Simulation summary

formula, symmetry, system, functional, semilocal ionisation energy [eV], semilocal electron affinity [eV], measured
3C-carborundum, F-43m, "(110) face, atoms: as cut", r2SCAN+rVV10, 6.10, 4.42, "SiC (3C, F-43m): electron affinity 3.8 eV; SiC (cubic, F-43m): ionisation energy 7 eV (photoemission threshold)"